crystal & space group & case & functional & remark & (S²σ/τ)_max at T = 300 K [×10¹⁰ W/(m K² s)] & (S²σ/τ)_max at T = 600 K [×10¹⁰ W/(m K² s)] & (S²σ/τ)_max at T = 900 K [×10¹⁰ W/(m K² s)] \\
\hline
orthorhombic ordered GeTe0.25Se0.75 & Pmn2_1 & negative charge carriers (e⁻) & r2SCAN + spin-orbit coupling & The undoped crystal's own electrons and holes change the coefficient by 10 μV/K or more up to 10¹⁸ per cm³ at 600 K and up to 10¹⁹ at 900 K, and the second set's often at heavier doping and lower temperature too. Those values, of which some even have their sign reversed, hang on the gap, and on giving electrons and holes the same relaxation time. r2SCAN usually makes a gap too narrow. HSE06 gives these bands a gap of 0.81 eV & 16 & 55 & 100 \\
Au4SnP10 & R3m & electrons & HSE06 + spin-orbit coupling & - & 4.0 & 13 & 24 \\